We ran SG4 on an As-for-Ir substitution (As_Ir) in Cu3Au-type VIr3 (1 out of 24) (remark: doubtful: it includes the strain energy of another functional's geometry) and found that its energy of substitution is 1.34 eV.
When a neutral Ga vacancy defect (Vac_Ga) (site 1 of 4) in Ga4Al4Se7S in No. 156 (48-atom simulation cell) is calculated with r2SCAN+D3(BJ) (remark: doubtful: the moment doesn't fit the electron count, so bands are partly filled on this k-mesh), the net spin magnetization integrated over the cell is 0.625 μB and the max. atomic spin moment ms is 0.043 μB.
When the (11-20) surface plane of VMoMnFeAl in No. 160 (t_film = 8.1 Å) is calculated with OFR2 (remark: doubtful: it includes the strain energy of another functional's geometry), the surface formation energy is 2.81 J m-2.
We ran HSE06 on a neutral As interstitial (As_i) in Ga6P2As3Sb in No. 25 (supercell size: 24 atoms, reference: pure elements) (remark: doubtful: it includes the strain energy of another functional's geometry) and found that its formation enthalpy is 3.45 eV.
We ran optB88-vdW on W substituting for Ta in SrTa3O6 in R3m (1 in 15) (remark: doubtful: it includes the strain energy of another functional's geometry) and found that its energy of substitution is 2.11 eV.
We ran N12-SX on a two-dimensional crystal of TiSn2S6 and found that its ionization energy is 7.35 eV.
When Pb8Se5Te3 in No. 12 is calculated with r²SCAN, the calculated widest DOS gap near the Fermi level EF is 0.824 eV and the calculated energy separation between the highest filled and lowest empty states is 0.824 eV.
We ran PBEsol on the (010) surface plane of Ba4AuAg2 in No. 12 (t_film = 12.0 Å) and found that its density of states within about 0.2 eV of the Fermi energy is 0.829 states/eV per atom.
When a neutral Zn vacancy defect (Vac_Zn) in Ti5Zn2Ga5 in No. 12 (supercell size: 36 atoms, reference: pure elements) is calculated with HSE06 (remark: doubtful: it includes the strain energy of another functional's geometry), the formation enthalpy is 1.25 eV.
When the (100) surface plane of YbFe2Ge2 in No. 139 (t_film = 3.9 Å) is calculated with PBEsol, the mean nearest-neighbour distance is 2.468 Å, the z_max − z_min of the slab's atomic positions is 2.680 Å and the separation of the closest pair of atoms is 2.367 Å.
We ran CHGNet 0.3.0 (machine-learned potential) on VHfTaO6 in No. 102 (remark: without LO-TO splitting) and found that its highest optical phonon frequency at Γ is 778 1/cm.
We ran r²SCAN on a neutral In vacancy defect (Vac_In) (site 1 of 3) in In5GaN6 in No. 146 (24-atom simulation cell) and found that its net spin magnetization integrated over the cell is 3.001 μB and its max. atomic spin moment ms is 0.591 μB.
We ran HSE06 on Pb substituting for Al in CoAl2 in P4/mmm (1 in 16) and found that its energy of substitution is 2.21 eV.
When a neutral La vacancy in MgLa2Pd3As4 in P-4m2 (40-atom cell) is calculated with optB88-vdW, the density of states within about 0.4 eV of the Fermi energy is 0.362 states/eV per atom.
When a neutral P-on-Pd antisite defect (P_Pd) in Ba8Pd3P in No. 166 (supercell size: 24 atoms, reference: pure elements) is calculated with MACE-MPA-0 (machine-learned potential), the formation enthalpy is -1.11 eV.
We ran HSE06 on a neutral Zr vacancy in Zr4NiCu in P4/mcc (24-atom cell) and found that its density of states within about 0.4 eV of the Fermi energy is 0.818 states/eV per atom.
When HfTiS4 in No. 4 is calculated with SevenNet-l3i5 (machine-learned potential), the ΔHf is -1.29 eV/atom.
We ran r²SCAN on the (100) surface plane of Li5CuO4 in No. 12 (t_film = 4.5 Å) and found that its calculated Eg (direct) is 1.290 eV.
We ran HISS+SOC on RbTlAu2I4 in No. 23 and found that its calculated Eg (direct) is 3.404 eV.
When a Si-for-In substitution (Si_In) in Ba4In2O in No. 141 (1 out of 8) is calculated with HSE06, the density of states within about 0.4 eV of the Fermi energy is 0.276 states/eV per atom.
We ran PBEsol on a C-for-O substitution (C_O) (site 1 of 2) in orthorhombic SZO in No. 62 (1 out of 24) and found that its net spin magnetization integrated over the cell is 2 μB.
We ran vdW-DF2 on the (001) surface of CrP4 in C2/c (10.6 Å film) and found that its net magnetization is 0.11 μB/atom.
We ran r²SCAN on the (100) surface plane of Pd2Cu2Sn in No. 12 (t_film = 12.6 Å) and found that its mean nearest-neighbour distance is 2.547 Å, its z_max − z_min of the slab's atomic positions is 11.20 Å and its separation of the closest pair of atoms is 2.376 Å.
We ran r2SCAN+rVV10 on the (010) surface of Rb2MgZn2Se4 in C2/m (8.0 Å film) and found that its ionization energy is 4.50 eV.
When a Mo-for-vanadium substitution (Mo_V) (site 1 of 4) in V2O3F3 in No. 1 (1 out of 12) is calculated with r²SCAN (remark: doubtful: two programs disagree under PBEsol), the energy of substitution is 1.49 eV.
We ran PBEsol on the (100) surface plane of Fe5Co3 in No. 139 (t_film = 9.9 Å) and found that its work function is 4.97 eV.
When the (10-10) surface plane of La2Rh3Ge in No. 194 (t_film = 4.9 Å) is calculated with HSE06 (remark: doubtful: it includes the strain energy of another functional's geometry), the surface formation energy is 1.26 J m-2.
When the (110) surface plane of CaMg4La5 in No. 123 (t_film = 5.6 Å) is calculated with r²SCAN, the surface formation energy is 0.73 J m-2.
We ran r²SCAN on a Bi-for-Sc substitution (Bi_Sc) in BaScO3 in No. 221 (1 out of 8) and found that its unit-cell parameter a is 4.181 Å, its avg. dopant–NN distance (6 neighbors) is 2.081 Å and its ΔV_atom/V_atom is 0.416 %.
When Cs2TaBr6 in No. 225 is calculated with r2SCAN+SOC, the density of states within about 0.4 eV of the Fermi energy is 0.655 states/eV per atom.
We ran PBEsol on La2Ni2Ga in No. 15 and found that its elastic Debye temperature θD is 237.8 K.
When Y6AlTe2 in No. 189 is calculated with r2SCAN+SOC, the density of states within about 0.4 eV of the Fermi energy is 1.200 states/eV per atom.